Compound	Case	Functional	Remark	Thickness below which it is more stable than the wurtzite (P63mc) phase (at that phase's density) [nm]
free film of body-centred tetragonal (P42/mnm) GaN	bare, from a bulk-plus-surface energy balance alone	LDA on r2SCAN+rVV10 geometries	the same calculation in r2SCAN+rVV10 missed its lab check; rough under about 2 nm	1.3
a free film of body-centred tetragonal (P42/mnm) ZnO	with water at a chemical potential of -1.5 eV from a free molecule's energy at 0 K, from bulk and surface energies alone	PBEsol on r2SCAN+rVV10 geometries	the same calculation in r2SCAN+rVV10 missed its lab check; rough under about 2 nm	1.5